First-principles data

| crystal | symmetry | functional | result |
|---|---|---|---|
| C₁₆H₁₂K₂O₆ | P2₁/c | r²SCAN+rVV10 shifted to the HSE06 gap | static index of refraction (electronic only) 1.73; ion-clamped dielectric constant 2.98; index of refraction at 589 nm 1.77; long-wavelength birefringence 0.270; birefringence (λ = 589 nm) 0.309; Abbe coefficient 22 |
| Cd₂MgO₃ | Cmc2₁ | r²SCAN shifted to the HSE06 gap | static index of refraction (electronic only) 1.96; ion-clamped dielectric constant 3.86; index of refraction at 589 nm 2.14; long-wavelength birefringence 0.005; birefringence (λ = 589 nm) 0.023; direct absorption edge (α = 1 μm⁻¹) 2.29 eV |
| Ta₂Sr₃O₈ | R3̄m | r²SCAN shifted to the HSE06 gap | static index of refraction (electronic only) 1.85; ion-clamped dielectric constant 3.44; index of refraction at 589 nm 1.88; long-wavelength birefringence 0.024; birefringence (λ = 589 nm) 0.025; Abbe coefficient 45 |
| Ga₇Te₁₀ | R32 | r²SCAN+rVV10 shifted to the HSE06 gap | static index of refraction (electronic only) 3.00; ion-clamped dielectric constant 8.98; index of refraction at 589 nm 3.50; long-wavelength birefringence 0.030; birefringence (λ = 589 nm) 0.178; direct absorption edge (α = 1 μm⁻¹) 1.65 eV |
| GaCa₂GeP | P2₁/m | r²SCAN+rVV10 shifted to the HSE06 gap | static index of refraction (electronic only) 3.63; ion-clamped dielectric constant 13.2; index of refraction at 589 nm 3.83; long-wavelength birefringence 0.888; birefringence (λ = 589 nm) 0.932; direct absorption edge (α = 1 μm⁻¹) 1.24 eV |
| CrMgF₅ | P2₁2₁2₁ | r²SCAN+U shifted to the HSE06 gap | static index of refraction (electronic only) 1.50; ion-clamped dielectric constant 2.24; index of refraction at 589 nm 1.51; long-wavelength birefringence 0.011; birefringence (λ = 589 nm) 0.012; Abbe coefficient 70 |
| C15H16INO | P-1 | r²SCAN+rVV10 shifted to the HSE06 gap | static index of refraction (electronic only) 1.99; ion-clamped dielectric constant 3.94; index of refraction at 589 nm 2.27; long-wavelength birefringence 0.776; birefringence (λ = 589 nm) 1.297; direct absorption edge (α = 1 μm⁻¹) 2.50 eV |
| HfZnN₂ | I4̄2d | r²SCAN shifted to the HSE06 gap | static index of refraction (electronic only) 2.44; ion-clamped dielectric constant 5.96; index of refraction at 589 nm 2.54; long-wavelength birefringence 0.046; birefringence (λ = 589 nm) 0.050; Abbe coefficient 21 |
| CuTlLiF₆ | P3̄1c | r²SCAN shifted to the HSE06 gap | static index of refraction (electronic only) 1.62; ion-clamped dielectric constant 2.63; index of refraction at 589 nm 1.65; long-wavelength birefringence 0.025; birefringence (λ = 589 nm) 0.037; Abbe coefficient 24 |
| GaMnBi₂O₆ | P1 | r²SCAN+U shifted to the HSE06 gap | static index of refraction (electronic only) 2.34; ion-clamped dielectric constant 5.47; index of refraction at 589 nm 2.45; long-wavelength birefringence 0.143; birefringence (λ = 589 nm) 0.153; direct absorption edge (α = 1 μm⁻¹) 2.73 eV |
| Ag₂KPS₄ | I4̄2m | r²SCAN shifted to the HSE06 gap | static index of refraction (electronic only) 2.30; ion-clamped dielectric constant 5.28; index of refraction at 589 nm 2.42; long-wavelength birefringence 0.135; birefringence (λ = 589 nm) 0.150; direct absorption edge (α = 1 μm⁻¹) 3.43 eV |
| ULi₂Cs₂S₄ | C2/m | r²SCAN+rVV10 shifted to the HSE06 gap | static index of refraction (electronic only) 2.05; ion-clamped dielectric constant 4.22; index of refraction at 589 nm 2.14; long-wavelength birefringence 0.142; birefringence (λ = 589 nm) 0.213; direct absorption edge (α = 1 μm⁻¹) 2.81 eV |
| Pb₂SeBr₂ | R3̄m | r²SCAN shifted to the HSE06 gap with spin–orbit coupling | static index of refraction (electronic only) 2.88; ion-clamped dielectric constant 8.32; index of refraction at 589 nm 3.41; long-wavelength birefringence 0.137; birefringence (λ = 589 nm) 0.200; direct absorption edge (α = 1 μm⁻¹) 1.59 eV |
| RuFeRaO₆ | P312 | r²SCAN+U shifted to the HSE06 gap | static index of refraction (electronic only) 2.54; ion-clamped dielectric constant 6.43; index of refraction at 589 nm 2.94; long-wavelength birefringence 0.319; birefringence (λ = 589 nm) 0.580; direct absorption edge (α = 1 μm⁻¹) 1.92 eV |
| bismuth selenide iodide (BiSeI) | P2₁/m | r²SCAN shifted to the HSE06 gap with spin–orbit coupling | static index of refraction (electronic only) 3.24; ion-clamped dielectric constant 10.5; index of refraction at 589 nm 3.61; long-wavelength birefringence 0.382; birefringence (λ = 589 nm) 0.065; direct absorption edge (α = 1 μm⁻¹) 1.27 eV |
| KAgHoCl5 | C2/c | r²SCAN+rVV10 shifted to the HSE06 gap | static index of refraction (electronic only) 1.73; ion-clamped dielectric constant 2.98; index of refraction at 589 nm 1.75; long-wavelength birefringence 0.031; birefringence (λ = 589 nm) 0.035; Abbe coefficient 37 |
| TlSO₂Cl | P2₁ | r²SCAN+rVV10 shifted to the HSE06 gap | static index of refraction (electronic only) 1.92; ion-clamped dielectric constant 3.67; index of refraction at 589 nm 1.99; long-wavelength birefringence 0.153; birefringence (λ = 589 nm) 0.185; Abbe coefficient 15 |
| Cs₂TeS₂ | Cmc2₁ | r²SCAN+rVV10 shifted to the HSE06 gap | static index of refraction (electronic only) 2.21; ion-clamped dielectric constant 4.90; index of refraction at 589 nm 2.51; long-wavelength birefringence 0.414; birefringence (λ = 589 nm) 0.664; direct absorption edge (α = 1 μm⁻¹) 2.16 eV |
| double perovskite TaLuSr₂O₆ | - | r²SCAN shifted to the HSE06 gap | static index of refraction (electronic only) 1.96; ion-clamped dielectric constant 3.85; index of refraction at 589 nm 2.00; long-wavelength birefringence 0.009; birefringence (λ = 589 nm) 0.009; Abbe coefficient 40 |
| Cu₂GeO₃ | Cc | r²SCAN shifted to the HSE06 gap | static index of refraction (electronic only) 2.19; ion-clamped dielectric constant 4.80; index of refraction at 589 nm 2.33; long-wavelength birefringence 0.097; birefringence (λ = 589 nm) 0.189; direct absorption edge (α = 1 μm⁻¹) 1.71 eV |
| Bi₂LaO₄At | P4/mmm | r²SCAN shifted to the HSE06 gap | static index of refraction (electronic only) 2.57; ion-clamped dielectric constant 6.62; index of refraction at 589 nm 2.76; long-wavelength birefringence 0.211; birefringence (λ = 589 nm) 0.234; direct absorption edge (α = 1 μm⁻¹) 1.70 eV |
| Mo₂YBa₃O₉ | C2/m | r²SCAN+U shifted to the HSE06 gap | static index of refraction (electronic only) 2.32; ion-clamped dielectric constant 5.37; index of refraction at 589 nm 2.28; long-wavelength birefringence 0.268; birefringence (λ = 589 nm) 0.421; direct absorption edge (α = 1 μm⁻¹) 1.62 eV |
| Ag₂SrGeSeS₃ | P1 | r²SCAN shifted to the HSE06 gap | static index of refraction (electronic only) 2.48; ion-clamped dielectric constant 6.18; index of refraction at 589 nm 2.67; long-wavelength birefringence 0.184; birefringence (λ = 589 nm) 0.255; direct absorption edge (α = 1 μm⁻¹) 2.62 eV |
| Mg6SeS5 | C2/m | r²SCAN shifted to the HSE06 gap | static index of refraction (electronic only) 2.26; ion-clamped dielectric constant 5.12; index of refraction at 589 nm 2.34; long-wavelength birefringence 0.000; birefringence (λ = 589 nm) 0.000; Abbe coefficient 24 |
| KMoO₆I | P2₁/c | r²SCAN shifted to the HSE06 gap | static index of refraction (electronic only) 2.01; ion-clamped dielectric constant 4.04; index of refraction at 589 nm 2.07; long-wavelength birefringence 0.063; birefringence (λ = 589 nm) 0.076; Abbe coefficient 22 |
| half-Heusler RhScTe | - | r²SCAN shifted to the HSE06 gap | static index of refraction (electronic only) 3.83; ion-clamped dielectric constant 14.7; index of refraction at 589 nm 4.16; direct absorption edge (α = 1 μm⁻¹) 1.01 eV; calculated absorption threshold measured from the band-gap energy 0.02 eV; direct absorption edge (α = 10 μm⁻¹) 1.55 eV |
| HfLiRbS₃ | Cmcm | r²SCAN shifted to the HSE06 gap | static index of refraction (electronic only) 2.33; ion-clamped dielectric constant 5.43; index of refraction at 589 nm 2.52; long-wavelength birefringence 0.238; birefringence (λ = 589 nm) 0.375; direct absorption edge (α = 1 μm⁻¹) 2.66 eV |
| CsYCo2Br8 | C2/m | r²SCAN+U+rVV10 shifted to the HSE06 gap | static index of refraction (electronic only) 1.80; ion-clamped dielectric constant 3.24; index of refraction at 589 nm 1.84; long-wavelength birefringence 0.040; birefringence (λ = 589 nm) 0.046; Abbe coefficient 26 |
| Sr3CaTe4 | Cmmm | r²SCAN shifted to the HSE06 gap with spin–orbit coupling | static index of refraction (electronic only) 2.36; ion-clamped dielectric constant 5.55; index of refraction at 589 nm 2.54; long-wavelength birefringence 0.001; birefringence (λ = 589 nm) 0.001; direct absorption edge (α = 1 μm⁻¹) 2.95 eV |
| VKPS₅ | C2/m | r²SCAN+rVV10 shifted to the HSE06 gap | static index of refraction (electronic only) 2.45; ion-clamped dielectric constant 5.99; index of refraction at 589 nm 2.54; long-wavelength birefringence 0.384; birefringence (λ = 589 nm) 0.188; direct absorption edge (α = 1 μm⁻¹) 1.49 eV |
| PtGaTaO6 | P42nm | r²SCAN shifted to the HSE06 gap | static index of refraction (electronic only) 2.32; ion-clamped dielectric constant 5.40; index of refraction at 589 nm 2.41; long-wavelength birefringence 0.154; birefringence (λ = 589 nm) 0.166; Abbe coefficient 20 |
| CsSb₄O₆Cl | P6/mmm | r²SCAN+rVV10 shifted to the HSE06 gap | static index of refraction (electronic only) 1.92; ion-clamped dielectric constant 3.68; index of refraction at 589 nm 1.98; long-wavelength birefringence 0.127; birefringence (λ = 589 nm) 0.149; Abbe coefficient 21 |